DFT results

| formula | theory | shortest bond from adsorbate Si to surface Nb [Å] | shortest bond from adsorbate I to surface Si [Å] | shortest bond from adsorbate I to surface Nb [Å] | Cl-Si bond length within the adsorbate [Å] | longest Si-I bond length within the adsorbate [Å] |
|---|---|---|---|---|---|---|
| SiClI$_2$/NbSi$_2$(10$\bar{1}$2) (Si-terminated) | rev-vdW-DF2 | 2.56 | 3.07 | 3.11 | 2.10 | 2.71 |